Simulation summary

tin silicide SnSi3 (P3m1, No. 156), Ga_Sn, substitution level 1/9; SevenNet-0 (machine-learned potential); substitutional energy -0.38 eV
AlB5N6 (Cm), P substituting for N (site 3 of 6), 1 in 24; LAK (remark: doubtful: it includes the strain energy of another functional's geometry); substitutional energy 4.52 eV
indium gallium aluminum nitride InGaAl2N4 (I-4, No. 82), (100) slab, t_film = 4.6 Å; HSE06@PBE; theoretical band gap Eg 1.39 eV
Pt2S2SeTe (P3m1, No. 156), S_Pt (q = 0) (next to 3 S and 3 Se), 24-atom host supercell, chemical potentials taken from the elemental phases; PET-MAD-S 1.6 (machine-learned potential) (remark: doubtful: it includes the strain energy of another functional's geometry); energy of formation 2.78 eV
zircon-type HfSiO4(110) slab, t_film = 11.6 Å; r2SCAN+rVV10 (remark: doubtful: it includes the strain energy of another functional's geometry); specific surface energy 1.74 J/m2
hafnium zirconium chloride HfZrCl8 (P2, No. 3); PBE+D3(BJ); incompressibility 11 GPa
Hf2CN (P-3m1, No. 164); PBEsol (remark: doubtful: it includes the strain energy of another functional's geometry); formation enthalpy -1.30 eV per atom
barium manganese phosphide BaMn2P2, (101) film, ~11 Å thick; PBEsol; D(E) averaged from about 0.2 eV below to about 0.2 eV above EF 0.693 states/eV per atom; spin polarisation in the vicinity of the Fermi level -38.07 %; max. atomic spin moment ms 2.561 Bohr magnetons
W2GeSi3 (Amm2, No. 38); PBE; frequency of the lowest Γ-point optical mode (negative values denote imaginary frequencies) 134.2 1/cm
MoCoAl10 (R-3), Zn substituting for Al (next to 9 Al and 3 Co), 2.5% Zn; r²SCAN; cell parameter a 4.858 Å; unit-cell edge length c 25.85 Å; average nearest-neighbor distance at the 12-coordinate dopant site 2.769 Å; ΔV/V (per-atom volumes) -0.183 %
Ti2MoIrSi4 (Pm), neutral Ir-on-Mo antisite, 32-atom cell; r²SCAN (remark: doubtful: the average over energy may be far from the value at the Fermi level itself, and can even change the other way); D(E) averaged from about 0.4 eV below to about 0.4 eV above EF 0.497 states/eV per atom
Li4PbSe2I2 (P4/mmm, No. 123), V_Se (q = 0), 36-atom host supercell; PBEsol (remark: doubtful: the moment doesn't fit the electron count, so bands are partly filled on this k-mesh); total spin moment ms of the cell 1.296 Bohr magnetons; max. atomic spin moment ms 0.298 Bohr magnetons
TaNO (C2/m, No. 12); PBE; formation enthalpy -1.92 eV per atom
SnGeSe2 (P2_1/m, No. 11), sheet, 1-layer-thick film; LDA; VBM depth below vacuum 5.01 eV
TeO3 (Pnma), (100) surface, 5.3 Å film; RPBE; theoretical minimum direct energy gap 0.662 eV
Sr2Ca2SiGe (Pmn21), Y substituting for Ca (next to 1 Ge and 3 Si), 1 in 8; SevenNet-0 (machine-learned potential); substitutional energy -0.19 eV
GeSi9 (Cm, No. 8), V_Si (q = 0) (site 5 of 9), 30-atom host supercell; PBEsol; mean outward NN displacement Δr around the defect -0.288 Å; maximum host-atom displacement 0.478 Å
intermetallic CrAu4(110) slab (I4/m, No. 87), t_film = 9.2 Å; RPBE; total magnetic moment per atom 0.84 μB per atom
Sn2S3Se (R-3m); LDA; V/N 23.1 Å^3/atom
L10 NiPt (P4/mmm), (101) surface, 13.0 Å film; PBE; D(E) averaged from about 0.2 eV below to about 0.2 eV above EF 1.553 states/eV per atom; spin polarisation in the vicinity of the Fermi level -59.55 %; max. atomic spin moment ms 0.838 Bohr magnetons
ZrPtGe2 (Pmn21), (100) surface, 6.1 Å film; PBE; electron work function 4.36 eV
tin germanide SnGe (P6_3mc, No. 186), (11-20) slab, H-terminated 4.3 Å slab; PET-OMat-S (machine-learned potential); γ (relative to bulk and molecular H2) 0.327 J/m2
Fe6AlAsN2 (I-42m, No. 121), Al_Fe (q = 0) (13-fold site), 40-atom host supercell; PBE; maximum host-atom displacement 0.159 Å
rock-salt ZnO (Fm-3m, No. 225), V_O (q = 0), 54-atom host supercell; HSE06+D3(BJ)-ATM; theoretical widest gap in the density of states around EF 1.654 eV; theoretical E_gap (HOMO-LUMO) 1.654 eV; vs lab value: undoped ZnO (hexagonal): band gap 3.2 eV (300 K, direct)